Calculated properties

At the r2SCAN level, Ca3MgZn2N2As2 [Pm] shows a volume per atom of 18.5 Å³ per atom.

According to SevenNet-0 (machine-learned potential), VZn7 [Fm-3m] has a volume per atom of 14.5 Å³ per atom.

At the PBEsol level, ScInSe3 [P21/m] shows a volume per atom of 24.4 Å³ per atom.

At the SevenNet-l3i5 (machine-learned potential) level, SrPtNi4 [P-6m2] shows a volume per atom of 15.8 Å³ per atom.

At the PBEsol level, BaHf4O9 [Pmmn] shows a volume per atom of 14.8 Å³ per atom.

At the GFN1-xTB (tight binding) level, Rh7Zn [Fm-3m] shows a volume per atom of 14.1 Å³ per atom.

According to LDA, SrPbH2O2ClBr [P3m1] (-0.8% uniaxial strain along [11-20]) has a volume per atom of 18.1 Å³ per atom.

According to r2SCAN, B2 SrTe (at 1 gigapascals) has a volume per atom of 33.2 Å³ per atom.

According to SevenNet-l3i5+D3(BJ) (machine-learned potential), C16H22Br6F2N2Si [P-1] has a volume per atom of 11.5 Å³ per atom.

At the LDA level, Ga4TeSe3 [P63mc] shows a volume per atom of 25.2 Å³ per atom.

According to HISS, TiNbPd8 [P4/m] has a volume per atom of 15.0 Å³ per atom.

At the r2SCAN level, Tl4MnSnF12 [R-3m] (-0.5% biaxial strain in the (0001) plane) shows a volume per atom of 17.3 Å³ per atom.

At the r2SCAN level, Sc4P2SbAsO16 [Immm] (uniaxial [010] strain of +2.4%) shows a volume per atom of 10.6 Å³ per atom.

According to optPBE-vdW, Ba4Se3 [R-3m] has a volume per atom of 42.0 Å³ per atom.

According to PBEsol, Mn2Co4AlSi [R-3m] has a volume per atom of 10.9 Å³ per atom.

At the PBE0 level, MgSn2PbTe4 [P2/m] shows a volume per atom of 31.3 Å³ per atom.

According to PBEsol, Cu2HgSnTe4 [C2] has a volume per atom of 29.5 Å³ per atom.

At the r2SCAN level, In6AlSb6As [R3m] (at 2 gigapascals) shows a volume per atom of 32.1 Å³ per atom.

At the HSE06 level, ScGeNO2 [I212121] shows a volume per atom of 10.1 Å³ per atom.

According to PBEsol, Ca2Pd2Ag [C2/c] has a volume per atom of 21.0 Å³ per atom.

According to PBEsol, VNbCN [C2/m] has a volume per atom of 9.8 Å³ per atom.

According to rev-vdW-DF2, LuGeTe4 [Cmc21] (at 1.5 GPa) has a volume per atom of 28.9 Å³ per atom.

At the MACE-MPA-0 (machine-learned potential) level, Ir2Ni [Cmcm] shows a volume per atom of 13.5 Å³ per atom.

According to PET-OMat-S (machine-learned potential), HgMoF6 [R-3] (remark: doubtful: it relaxed to a cell whose proportions differ from the given one's by over 8%) has a volume per atom of 24.9 Å³ per atom.